the hcp Ru(0001) / hcp Ru(0001) interface with 7 B atoms per nm² inserted (stack given from the bottom upwards, close-packed rows aligned) was studied in LAK + Landauer transport (remark: the same calculation in r2SCAN missed its lab check on sharp joins of pure metals; an idealized interface), where its specific resistance (resistance × area) equals 0.531 fΩ m², its mean reflection coefficient for electrons equals 47.6 % and its area-normalised Landauer conductance, G/A equals 0.8954 ×10¹⁵ S/m². bcc-W(110)/H/bcc-W(110) with an interfacial H areal density of 3.5 nm⁻² (stack given from the bottom upwards, close-packed rows aligned) was studied in PBEsol + SOC + Landauer transport (remark: the same calculation in r2SCAN missed its lab check on sharp joins of pure metals; an idealized interface), where its specific resistance (resistance × area) equals 0.225 fΩ m², its mean reflection coefficient for electrons equals 14.5 % and its area-normalised Landauer conductance, G/A equals 0.6411 ×10¹⁵ S/m². the Σ19 (331)[1-10] symmetric tilt grain boundary in fluorite CoSi2 was studied in r²SCAN + Landauer transport (remark: this method missed its lab check on pure metals' clean boundaries), where its specific resistance (resistance × area) equals 1.14 fΩ m², its mean reflection coefficient for electrons equals 47.8 % and its area-normalised Landauer conductance, G/A equals 0.4205 ×10¹⁵ S/m². the Σ7 (111) twist grain boundary in fluorite NiSi2 was studied in r²SCAN + Landauer transport (remark: this method missed its lab check on pure metals' clean boundaries), where its specific resistance (resistance × area) equals 3.89 fΩ m², its mean reflection coefficient for electrons equals 69.0 % and its area-normalised Landauer conductance, G/A equals 0.1773 ×10¹⁵ S/m². Within PBEsol + Landauer transport, the asymmetric 26.5° grain boundary (7 -12 4)/(-13 -6 2) (Σ19) in bcc Mo (remark: the same calculation in r2SCAN missed its lab check) is found to have a specific resistance (resistance × area) of 0.889 fΩ m², a mean electron reflection probability for incidence from the (7 1̄2 4) grain of 52.3 %, a mean electron reflection probability for incidence from the (1̄3 6̄ 2) grain of 52.9 % and an area-normalised Landauer conductance, G/A of 0.5910 ×10¹⁵ S/m². the (771)_1/(5̄5̄7)_2 asymmetrical tilt boundary (Σ = 9, [11̄0] axis) in f.c.c. gold was studied in PBEsol + SOC + Landauer transport (remark: the same calculation in r2SCAN missed its lab check; a lower structure may exist; may depend on the cell's size), where its specific resistance (resistance × area) equals 0.403 fΩ m², its mean electron reflection probability for incidence from the (771) grain equals 28.1 %, its mean electron reflection probability for incidence from the (5̄5̄7) grain equals 23.9 % and its area-normalised Landauer conductance, G/A equals 0.6455 ×10¹⁵ S/m². Within PBEsol + Landauer transport, the hcp Ru(0001) / Zr-terminated CrB-type ZrSi(010) junction (stack given from the bottom upwards, 15:7 matched surface cells, coherency strain up to 2.1%, azimuthal misorientation 5° between successive crystals' close-packed rows) (remark: the same calculation in r2SCAN missed its lab check on sharp joins of pure metals; an idealized interface) is found to have a specific resistance (resistance × area) of 3.29 fΩ m², a 1 − T̄ for electrons incident from the lower Ru (T̄ = mean transmission probability) of 88.1 %, a mean reflection probability, electrons incident from upper ZrSi of 41.6 % and an area-normalised Landauer conductance, G/A of 0.1971 ×10¹⁵ S/m². Within r²SCAN + Landauer transport, the Σ3 (112)[1-10] symmetric tilt grain boundary in rock-salt TaC (remark: this method missed its lab check on pure metals' clean boundaries; may not be converged) is found to have a specific resistance (resistance × area) of 1.57 fΩ m², a mean reflection coefficient for electrons of 63.5 % and an area-normalised Landauer conductance, G/A of 0.4051 ×10¹⁵ S/m². the face-centred cubic Ir(111) contact with a 4-atomic-layer hexagonal close-packed Ru(0001) interlayer (ordered from bottom to top, strained by ≤ 0.4%, parallel close-packed rows, top and bottom leads aligned) was studied in PBEsol + Landauer transport (remark: the same calculation in r2SCAN missed its lab check on sharp joins of pure metals; an idealized interface), where its specific resistance (resistance × area) equals 0.368 fΩ m², its mean reflection coefficient for electrons equals 41.1 % and its area-normalised Landauer conductance, G/A equals 1.116 ×10¹⁵ S/m². the rock-salt TiN(001) / bcc W(110) junction (listed from the bottom up, matched at 12:15 surface cells, strained by up to 1.7%, each crystal's close-packed rows turned from the last one's by 8°) was studied in r²SCAN + Landauer transport (remark: this method missed its lab check on sharp joins of pure metals; an idealized interface), where its specific resistance (resistance × area) equals 1.61 fΩ m², its average reflected fraction of electrons incident from the lower TiN crystal equals 66.8 %, its electron reflection coefficient R (mean), top W side incidence equals 53.7 % and its area-normalised Landauer conductance, G/A equals 0.3730 ×10¹⁵ S/m². Within r²SCAN + Landauer transport, the Σ3 asymmetric tilt grain boundary in face-centred cubic copper that joins an (111̄) plane to an (1̄1̄5) plane about the [11̄0] tilt axis (remark: this method missed its lab check; a lower structure may exist) is found to have a specific resistance (resistance × area) of 0.120 fΩ m², a mean electron reflection probability for incidence from the (111̄) grain of 11.3 %, a mean electron reflection probability for incidence from the (1̄1̄5) grain of 12.4 % and an area-normalised Landauer conductance, G/A of 0.9896 ×10¹⁵ S/m². Within r²SCAN + Landauer transport, the MoSi₂–TaN–MoSi₂ sandwich (electrodes: C11b (110), interlayer: Ta-terminated NaCl-structure (111), 7 atomic planes) (layers given from bottom to top, coincidence supercell of 3:7:3 surface cells, strain ≤ 3.3%, close-packed directions rotated by 19° then 19° from one crystal to the next) (remark: this method missed its lab check on sharp joins of pure metals; an idealized interface; sensitive to the cell, as the crystal has few channels; a lower structure may exist) is found to have a specific resistance (resistance × area) of 12.9 fΩ m², a mean reflection coefficient for electrons of 60.1 % and an area-normalised Landauer conductance, G/A of 0.04671 ×10¹⁵ S/m². Within LDA + Landauer transport, the Σ13 (320)[001] symmetric tilt grain boundary in CsCl-type RuAl (remark: the same calculation in r2SCAN missed its lab check on pure metals' clean boundaries; may depend on the cell's size; its magnetic state is unsure) is found to have a specific resistance (resistance × area) of 1.02 fΩ m², a mean reflection coefficient for electrons of 58.1 % and an area-normalised Landauer conductance, G/A of 0.5692 ×10¹⁵ S/m². Within PBEsol + Landauer transport, the Σ15 (5-12)[11-2] symmetric tilt grain boundary in L12 Al3Sc (remark: the same calculation in r2SCAN missed its lab check on pure metals' clean boundaries) is found to have a specific resistance (resistance × area) of 1.48 fΩ m², a mean reflection coefficient for electrons of 46.1 % and an area-normalised Landauer conductance, G/A of 0.3118 ×10¹⁵ S/m². Within PBEsol + Landauer transport, the fcc Ir(111) / 7 atomic planes of Ta-terminated WC-type TaN(0001) / fcc Ir(111) junction (stack listed bottom to top, 16:13:16 surface unit cells, maximum strain 1.8%, twist between close-packed rows of successive crystals 14° then 14°, leads twinned) (remark: the same calculation in r2SCAN missed its lab check on sharp joins of pure metals; an idealized interface) is found to have a specific resistance (resistance × area) of 45.6 fΩ m², a mean reflection coefficient for electrons of 98.9 % and an area-normalised Landauer conductance, G/A of 0.02170 ×10¹⁵ S/m². the Σ41 (338)[1-10] symmetric tilt grain boundary in bcc Nb was studied in LAK + Landauer transport (remark: the same calculation in r2SCAN missed its lab check), where its specific resistance (resistance × area) equals 0.661 fΩ m², its mean reflection coefficient for electrons equals 55.3 % and its area-normalised Landauer conductance, G/A equals 0.8361 ×10¹⁵ S/m². the fcc Cu(111)/CsCl-type OsAl(110) interface (stack given from the bottom upwards, 12:5 matched surface cells, coherency strain up to 1.7%, azimuthal misorientation 5° between successive crystals' close-packed rows) was studied in PBEsol + Landauer transport (remark: the same calculation in r2SCAN missed its lab check on sharp joins of pure metals; an idealized interface), where its specific resistance (resistance × area) equals 1.05 fΩ m², its 1 − T̄ for electrons incident from the lower Cu (T̄ = mean transmission probability) equals 51.9 %, its mean reflection probability, electrons incident from upper OsAl equals 60.1 % and its area-normalised Landauer conductance, G/A equals 0.5356 ×10¹⁵ S/m². the fcc-Cu(111)/C11b-MoSi₂(110) interface (listed bottom to top, 3:1 surface-cell match, strain ≤ 1.7%, close-packed rows parallel) was studied in LAK + Landauer transport (remark: the same calculation in r2SCAN missed its lab check on sharp joins of pure metals; an idealized interface; sensitive to the cell, as the crystal has few channels), where its specific resistance (resistance × area) equals 16.3 fΩ m², its 1 − T̄ for electrons incident from the lower Cu (T̄ = mean transmission probability) equals 95.8 %, its mean reflection probability, electrons incident from upper MoSi₂ equals 55.6 % and its area-normalised Landauer conductance, G/A equals 0.04641 ×10¹⁵ S/m². Within PBEsol + Landauer transport, the fcc Cu(111) / 4 atomic planes of bcc Ta(110) / hcp Ru(0001) junction (listed from the bottom up, matched at 25:18:22 surface cells, strained by up to 1.4%, each crystal's close-packed rows turned from the last one's by 10° then 5°) (remark: the same calculation in r2SCAN missed its lab check on sharp joins of pure metals; an idealized interface) is found to have a specific resistance (resistance × area) of 1.72 fΩ m², a 1 − T̄ for electrons incident from the lower Cu (T̄ = mean transmission probability) of 63.6 %, an electron reflection coefficient R (mean), top Ru side incidence of 76.0 % and an area-normalised Landauer conductance, G/A of 0.4050 ×10¹⁵ S/m². Within LAK + Landauer transport, the bcc Mo(110) / CrB-type ZrAl(001) junction (stack given from the bottom upwards, 14:5 matched surface cells, coherency strain up to 2.1%, azimuthal misorientation 7° between successive crystals' close-packed rows) (remark: the same calculation in r2SCAN missed its lab check on sharp joins of pure metals; an idealized interface; a lower structure may exist) is found to have a specific resistance (resistance × area) of 2.37 fΩ m², a 1 − T̄ for electrons incident from the lower Mo (T̄ = mean transmission probability) of 78.3 %, a mean reflection probability, electrons incident from upper ZrAl of 42.4 % and an area-normalised Landauer conductance, G/A of 0.2544 ×10¹⁵ S/m². Within r²SCAN + Landauer transport, the Li-rich antiphase boundary on (1 0 0) with displacement vector 1/2[1 -1 0] in L12 Al3Li (remark: this method missed its lab check on pure metals' clean boundaries) is found to have a specific resistance (resistance × area) of 0.455 fΩ m², a mean reflection coefficient for electrons of 29.4 % and an area-normalised Landauer conductance, G/A of 0.6476 ×10¹⁵ S/m². Within r²SCAN + Landauer transport, the CsCl-type NiAl(110) / about 10 Å of melt-quenched Ti3SiN4 / CsCl-type NiAl(110) junction (lowest-energy structure of 3 small-cell samples, stack written from bottom to top, close-packed directions parallel) (remark: this method missed its lab check on sharp joins of pure metals; a learned potential made the glass; it has moments that may be an artifact) is found to have a specific resistance (resistance × area) of 5.55 fΩ m², a mean reflection coefficient for electrons of 85.2 % and an area-normalised Landauer conductance, G/A of 0.1534 ×10¹⁵ S/m². the Cu(111) (A1)/Ru(0001) (A3) heterojunction (lowest-energy of 3 small configurations, bottom to top, 13:12 surface-cell matching, strain up to 1.4%, close-packed rows rotated 16° between crystals, ~50% of atoms randomly swapped between the two interface planes) was studied in LAK + Landauer transport (remark: the same calculation in r2SCAN missed its lab check on sharp joins of pure metals; the mixing is imposed, and needn't be stable), where its specific resistance (resistance × area) equals 0.997 fΩ m², its 1 − T̄ for electrons incident from the lower Cu (T̄ = mean transmission probability) equals 48.2 %, its electron reflection coefficient R (mean), top Ru side incidence equals 66.8 % and its area-normalised Landauer conductance, G/A equals 0.5766 ×10¹⁵ S/m². Within PBEsol + Landauer transport, the hcp Ru(0001) / Mo-terminated A15 Mo3Si(001) junction (stack given from the bottom upwards, 15:4 matched surface cells, coherency strain up to 1.1%, azimuthal misorientation 14° between successive crystals' close-packed rows) (remark: the same calculation in r2SCAN missed its lab check on sharp joins of pure metals; an idealized interface; may not be converged) is found to have a specific resistance (resistance × area) of 1.25 fΩ m², a 1 − T̄ for electrons incident from the lower Ru (T̄ = mean transmission probability) of 72.5 %, a mean reflection probability, electrons incident from upper Mo₃Si of 42.0 % and an area-normalised Landauer conductance, G/A of 0.4599 ×10¹⁵ S/m².